{"compound": "SiI4 adsorbed on amorphous HfO2 with 6.7 OH per nm²", "system": "coverage 0.84 per nm², intact", "method": "r2SCAN+rVV10", "remark": "one small patch, and a learned potential made the glass; at best metastable, as a reacted form is lower in r2SCAN+rVV10", "shortest I-Hf bond length between adsorbate and surface [Å]": 3.21, "shortest Si-O bond length between adsorbate and surface [Å]": 1.78, "shortest H-bond distance r(H···I), surface O-H donor [Å]": 2.54, "largest I-Si bond length change upon adsorption [Å]": 0.356}